{"compound": "initially bare bixbyite In2O3(111), after adsorbing 6.8 HF per nm²", "system": "1.78 nm² cell", "method": "r2SCAN+rVV10", "remark": "a rebuilt layer, which a real surface needn't reach; from a provisional projection", "initial-state average ICOHP of the back bonds to In left unbroken, for surface O that gains 2 added H neighbours [eV]": -4.45, "mean ICOHP of the intact O–In back bonds after modification, for surface O bonded to 2 added H [eV]": -3.38}
{"compound": "H adsorbed on clean InP(110), coverage 5.4 nm⁻²", "system": "periodic surface cell, 1.47 nm² in area", "method": "r2SCAN+rVV10", "remark": "from a provisional projection", "initial-state average ICOHP of the back bonds to In left unbroken, for surface P that gains 1 added H neighbours [eV]": -4.80, "mean ICOHP of the intact P–In back bonds after modification, for surface P bonded to 1 added H [eV]": -4.17}